Simulation summary

compound; symmetry; case; functional; remark; result
monoclinic Pd2Ni2GeSi3; Pm, No. 6; neutral interstitial Ge, 32-atom supercell; PBE; -; DOS within ~0.4 eV of E_F 0.339 states/eV per atom
orthorhombic Ag5InSnSb; Pmm2, No. 25; -; LDA; -; DOS within ~0.4 eV of E_F 0.293 states/eV per atom
rock salt titanium(III) nitride; Fm-3m, No. 225; Zr on the Ti site, Zr doping level: 12.5%; LAK; -; DOS within ~0.4 eV of E_F 0.392 states/eV per atom
tetragonal BaIn4Si3; P4/mmm, No. 123; As on the Si site (8-fold site), As doping level: 16.7%; LAK; -; DOS within ~0.4 eV of E_F 0.397 states/eV per atom
orthorhombic ordered W0.5Mo0.5Te2; Pmn2_1, No. 31; -; rev-vdW-DF2; -; DOS within ~0.4 eV of E_F 0.318 states/eV per atom
MgAg2Cd; Fm-3m; -; rev-vdW-DF2; -; DOS within ~0.4 eV of E_F 0.280 states/eV per atom
trigonal Nb2W3C2N3; P3m1, No. 156; -; WC; -; DOS within ~0.4 eV of E_F 0.286 states/eV per atom
NbMo3S5Se3; P3m1; neutral Se vacancy (site 1 of 3), 36-atom cell; LDA; -; DOS within ~0.4 eV of E_F 0.258 states/eV per atom
orthorhombic In3AlSb3P; Pmm2, No. 25; -; PBE; -; "DOS within ~0.4 eV of E_F 0.045 states/eV per atom; mixing energy relative to In3AlP4 and In3AlSb4 in the Pmm2 structure 33.40 meV per atom"
trigonal GaBAs2; P3m1, No. 156; -; WC; -; DOS within ~0.4 eV of E_F 0.079 states/eV per atom
AlVC2; P3m1; neutral Al-on-V antisite (5-fold site), 32-atom cell; r²SCAN+rVV10; -; DOS within ~0.4 eV of E_F 0.147 states/eV per atom
A15 Mo3Os; Pm-3n; Fe substituting for Os, 1 in 8; r²SCAN+rVV10; -; "DOS within ~0.4 eV of E_F 0.873 states/eV per atom; spin polarization near E_F 2.81 %; cell spin magnetic moment 3.025 μB; maximum spin magnetic moment on a single atom 2.756 μB"
orthorhombic Ti2NbC3; Immm, No. 71; -; PBE; -; DOS within ~0.4 eV of E_F 0.270 states/eV per atom
tetragonal Co2HfSi2; I4/mmm, No. 139; neutral Hf vacancy defect, 25-atom supercell, -1.5% in-plane biaxial strain, (001)-oriented in the ordered crystal's frame; PBE; -; DOS within ~0.4 eV of E_F 0.538 states/eV per atom
Au4In7Sb; Amm2; -; vdW-DF-cx; -; DOS within ~0.4 eV of E_F 0.347 states/eV per atom
rhombohedral PdAu; R-3m, No. 166; Ag on the Au site, +0.8% (0001) biaxial strain ({111} of the parent cubic lattice), 25% Ag-doped; PBEsol; doubtful; DOS within ~0.4 eV of E_F 0.599 states/eV per atom
NaZn13; Fm-3c; -; PBEsol; -; DOS within ~0.4 eV of E_F 0.156 states/eV per atom
orthorhombic HfTiN; Cmmm, No. 65; B on the N site (next to 4 Hf and 2 Ti), substituted fraction x = 1/8; PBE; -; DOS within ~0.4 eV of E_F 0.514 states/eV per atom
Nb3S2O2; Pm; -; PBEsol; -; DOS within ~0.4 eV of E_F 0.395 states/eV per atom
cubic Laves phase NaAu2; -; -; PBEsol; -; DOS within ~0.4 eV of E_F 0.249 states/eV per atom
W2MoN3; P3m1; In substituting for Mo (site 2 of 2), 1 in 8; PBE; -; DOS within ~0.4 eV of E_F 0.639 states/eV per atom
NbSn2S6; P-3m1; -; PBE+D3(BJ); -; DOS within ~0.4 eV of E_F 0.227 states/eV per atom
monoclinic Zr2TiPtSi4; Pm, No. 6; -2% biaxial strain in the (001) plane, indexed on the ordered cell; PBEsol+SOC; doubtful: the average over energy may be far from the value at the Fermi level itself, and can even change the other way; DOS within ~0.4 eV of E_F 0.537 states/eV per atom
trigonal Ti3Co3Ge2Si; P3, No. 143; -; rSCAN; -; DOS within ~0.4 eV of E_F 0.696 states/eV per atom